DFT results

Formula  Space group  System  Functional  Mean electron effective mass [m_e]
Sb2Se3  -  ultrathin sheet  r2SCAN+D4  0.14
KCuSi2  P4/mmm  -  v2-sregTM  0.48
InSiTe3  P-31m  ultrathin sheet, number of layers: 2  HSE06+D3  0.29
Ga2TeSe  P63mc  ultrathin sheet, 1-layer-thick film  DFT-r2SCAN  0.17